Formula & System & Method & Remark & Segregation energy from its most stable site in bulk Cu (negative if bound) (mean per solute atom) [eV] \\
\hline
fcc Cu asymmetric 52.2° Σ75 GB (3 $\bar{4}$ 0)/(2 $\bar{1}$1 10) with N segregation & lowest-energy configuration found, 2.09 solute atoms/nm² & GGA-PBEsol & not checked against measurements & -0.78 \\